Calculated properties

Q: What does RPBE give for WTe2 (space group Pmn21) (remark: it relaxed far from the starting structure)?
A: The W spin moment is 0.00 μB.

Q: What does B3LYP give for beta-tungsten oxide (W10O29)?
A: The W spin moment is 0.00 μB.

Task: estimate the revTPSS result for tungsten tetrachloride (space group C2/m, No. 12).
Answer: W spin moment 0.00 μB

Q: What does LDA give for monoclinic WO2 (space group P21/c)?
A: The W spin moment is 0.00 μB.